{"compound": "Tl₃PmDy₂Se₆", "space_group": "C2/m", "method": "r2SCAN+rVV10", "remark": "4f levels left out", "calculated smallest direct gap [eV]": 1.89, "calculated band gap including spin-orbit coupling [eV]": 1.35, "calculated min. direct gap (incl. SOC) [eV]": 1.71}
{"compound": "K₅Pr₄Si₄O₁₆F", "space_group": "I4̄", "method": "hybrid DFT (HSE06)", "remark": "4f levels left out", "calculated smallest direct gap [eV]": 6.84}
{"compound": "BiAlS₃", "space_group": "Ama2", "method": "hybrid DFT (HSE06)", "calculated smallest direct gap [eV]": 2.94, "calculated band gap including spin-orbit coupling [eV]": 2.03, "calculated min. direct gap (incl. SOC) [eV]": 2.34}
{"compound": "Li8TiO6", "space_group": "P63cm", "method": "DFT (r2SCAN)", "calculated smallest direct gap [eV]": 4.70}
{"compound": "CsRb₄CuO₂Se", "space_group": "P4/mmm", "method": "hybrid DFT (HSE06)", "calculated smallest direct gap [eV]": 2.29, "calculated band gap including spin-orbit coupling [eV]": 2.24}
{"compound": "PbCuF₆", "space_group": "P1̄", "method": "r2SCAN+U", "calculated smallest direct gap [eV]": 2.04, "calculated band gap including spin-orbit coupling [eV]": 2.06}
{"compound": "LiCmW2O8", "space_group": "P-1", "method": "hybrid DFT (HSE06)", "calculated smallest direct gap [eV]": 4.75, "calculated band gap including spin-orbit coupling [eV]": 4.03}
{"compound": "HgSnCl4", "space_group": "C2/c", "method": "hybrid DFT (HSE06)", "calculated smallest direct gap [eV]": 3.51, "calculated band gap including spin-orbit coupling [eV]": 3.41, "calculated min. direct gap (incl. SOC) [eV]": 3.50}
{"compound": "K₂HfBr₅Cl", "space_group": "I4mm", "method": "hybrid DFT (HSE06)", "calculated smallest direct gap [eV]": 4.21, "calculated band gap including spin-orbit coupling [eV]": 4.05, "calculated min. direct gap (incl. SOC) [eV]": 4.05}
{"compound": "CsLuMnS₃", "space_group": "Cmcm", "method": "hybrid DFT (HSE06)", "calculated smallest direct gap [eV]": 3.30}
{"compound": "Sr₂Ge₂Se₅", "space_group": "P2₁/c", "method": "hybrid DFT (HSE06)", "calculated smallest direct gap [eV]": 2.15, "calculated band gap including spin-orbit coupling [eV]": 2.14}
{"compound": "K₂UNp₂Se₆", "space_group": "C2/m", "method": "hybrid DFT (HSE06)", "calculated smallest direct gap [eV]": 1.99}
{"compound": "KAgPuSeS₂", "space_group": "P2₁/m", "method": "hybrid DFT (HSE06)", "calculated smallest direct gap [eV]": 0.49}
{"compound": "LaP₅O₁₄", "space_group": "P2₁/c", "method": "hybrid DFT (HSE06)", "calculated smallest direct gap [eV]": 7.57, "calculated band gap including spin-orbit coupling [eV]": 7.48}
{"compound": "C₁₀H₁₂Se₄", "space_group": "P2₁/c", "method": "r2SCAN+rVV10", "calculated smallest direct gap [eV]": 3.11}
{"compound": "VAtO₅", "space_group": "Cc", "method": "hybrid DFT (HSE06)", "calculated smallest direct gap [eV]": 2.69, "calculated band gap including spin-orbit coupling [eV]": 2.63, "calculated min. direct gap (incl. SOC) [eV]": 2.63}
{"compound": "KNiRhBr₆", "space_group": "P312", "method": "hybrid DFT (HSE06)", "calculated smallest direct gap [eV]": 3.05}
{"compound": "BiInSn₂Se₅", "space_group": "Cmc2₁", "method": "hybrid DFT (HSE06)", "calculated smallest direct gap [eV]": 1.52, "calculated band gap including spin-orbit coupling [eV]": 1.05, "calculated min. direct gap (incl. SOC) [eV]": 1.15}
{"compound": "Rb2Tl2Se2S", "space_group": "C2/m", "method": "hybrid DFT (HSE06)", "calculated smallest direct gap [eV]": 0.65, "calculated band gap including spin-orbit coupling [eV]": 0.47, "calculated min. direct gap (incl. SOC) [eV]": 0.62}
{"compound": "K₂LaNb₆Cl₁₈", "space_group": "R3̄", "method": "hybrid DFT (HSE06)", "calculated smallest direct gap [eV]": 0.94}
{"compound": "RbAcCoO₄", "space_group": "P2₁/m", "method": "hybrid DFT (HSE06)", "calculated smallest direct gap [eV]": 3.15, "calculated band gap including spin-orbit coupling [eV]": 3.14}
{"compound": "Ca₂PbNpO₆", "space_group": "R3", "method": "hybrid DFT (HSE06)", "calculated smallest direct gap [eV]": 3.17}
{"compound": "MnPaNpO₆", "space_group": "C2/c", "method": "hybrid DFT (HSE06)", "calculated smallest direct gap [eV]": 2.90}
{"compound": "K₂NaIrF₆", "space_group": "I4/m", "method": "hybrid DFT (HSE06)", "calculated smallest direct gap [eV]": 4.62, "calculated band gap including spin-orbit coupling [eV]": 4.32, "calculated min. direct gap (incl. SOC) [eV]": 4.32}
{"compound": "C₁₀H₁₂N₂O₆S₂", "space_group": "P2₁/c", "method": "hybrid DFT (HSE06)", "calculated smallest direct gap [eV]": 3.59, "calculated band gap including spin-orbit coupling [eV]": 3.59}
{"compound": "C₁₀H₁₁N₃O", "space_group": "Cc", "method": "hybrid DFT (HSE06)", "calculated smallest direct gap [eV]": 3.37, "calculated band gap including spin-orbit coupling [eV]": 3.37}
{"compound": "C₁₂H₉ClN₂O₄", "space_group": "P1̄", "method": "hybrid DFT (HSE06)", "calculated smallest direct gap [eV]": 2.11, "calculated band gap including spin-orbit coupling [eV]": 2.05}
{"compound": "Sr₂HgOsO₆", "space_group": "R3", "method": "hybrid DFT (HSE06)", "calculated smallest direct gap [eV]": 1.44}
{"compound": "Sr₅TaN₅", "space_group": "Pbcm", "method": "hybrid DFT (HSE06)", "calculated smallest direct gap [eV]": 2.11, "calculated band gap including spin-orbit coupling [eV]": 2.06, "calculated min. direct gap (incl. SOC) [eV]": 2.11}
{"compound": "Cu₂CdSiTeS₃", "space_group": "Cm", "method": "hybrid DFT (HSE06)", "calculated smallest direct gap [eV]": 1.80, "calculated band gap including spin-orbit coupling [eV]": 1.70, "calculated min. direct gap (incl. SOC) [eV]": 1.74}
{"compound": "Y₃ScO₄Br₄", "space_group": "Amm2", "method": "r2SCAN+rVV10", "calculated smallest direct gap [eV]": 4.49}
{"compound": "double perovskite Sr₂LuIrO₆", "method": "hybrid DFT (HSE06)", "calculated smallest direct gap [eV]": 1.15}